Calculations on the gas-phase dissociation MoO2Cl2(OH2) → MoO2Cl(OH2) + Cl with CCSD(T)//ωB97X-D3(BJ) (remark: not checked against measurements; some of this molecule's thresholds have a large triples correction) yield a bond dissociation energy at 0 K of 3.61 eV. Calculations on a Ga atom (bonded to 4 O; 3.25 Å from the defect) at an O vacancy holding one H (charge -1; as H on metal; the missing O was bonded to 3 Ga; nearest metals Ga at 1.9 Å, Ga at 2.1 Å, Ga at 2.2 Å, Ga at 3.2 Å and Ga at 3.3 Å) in a-In-Ga-O (cation ratio In:Ga = 1:5) with LAK on r2SCAN geometries (remark: such values missed their lab check; a learned potential made the glass; metals trap two of the electrons, and in HSE06 such forms are almost never as stable as charge +1) yield a quadrupole coupling C_Q of ⁷¹Ga of -16.8 MHz. Calculations on the elementary step CH₃C(C)CH₂* + * → CH₃C(C)CH* + H* on Mo₅Si₃(110) with Si termination with optB88-vdW//rev-vdW-DF2 (remark: the same calculation in rev-vdW-DF2 missed its lab check) yield an activation barrier from the adsorbed reactant of 1.34 eV. Calculations on a parallel heterobilayer of MgBr₂ on ZrSe₂ with AbC AbC stacking (stacking listed bottom to top, anions in uppercase, layers strained to a common in-plane lattice constant) with rev-vdW-DF2 (remark: not checked against measurements) yield an electrostatic potential step (vacuum above minus below) of 146.7 mV, an interlayer shear mode of rigid layers of 16.0 cm-1 and an interlayer breathing mode of rigid layers of 31.6 cm-1. With rev-vdW-DF2 with HSE06 band edges, we obtain for K at the Mo position in 2H-MoSe₂ (each chemical potential set to the energy per atom of the pure element) (remark: not checked against measurements) a formation energy with Fermi level in mid gap of 5.93 eV and a most stable charge with Fermi level in mid gap of -1 e. Calculations on one Ge interstitial in hydrogenated amorphous silicon carbide, a-SiC:H, at 42% H (0 charge state, average over supercells) with r2SCAN meta-GGA (remark: the glass is a bond-switching model) yield a net spin moment (at the transition state of migration) of 0.0 μB, a distance from Ge to its nearest atom (at the transition state of migration) of 1.87 Å and a strain energy of the glass (at the transition state of migration) of 0.94 eV. With rev-vdW-DF2, we obtain for solid Ga(C19H36N3)Cl2 (C19H36N3 has SMILES CC(C)N(C(=NC1CCCCC1)[N-]C1CCCCC1)C(C)C) (molecular crystal, C2/c symmetry, primitive-cell Z = 2, hypothetical structure with the Al analogue as template) a mean Ga-Cl bond length of 2.189 Å, a mean Ga-N bond length of 1.950 Å, a shortest intermolecular C-H contact of 2.74 Å, a shortest intermolecular Cl-H contact of 2.84 Å and a shortest intermolecular H-H contact of 2.29 Å. With HSE06 hybrid DFT, we obtain for N at the O position paired with Y at the Zr position in HfZrO₄ [Pc] (chemically ordered alloy, most stable configuration at every charge state) (remark: not checked against measurements) a relaxation volume (charge +1, Fermi level at the valence band top) of 11.4 Å³ and a relaxation volume (charge +1, Fermi level at the conduction band bottom) of 13.2 Å³.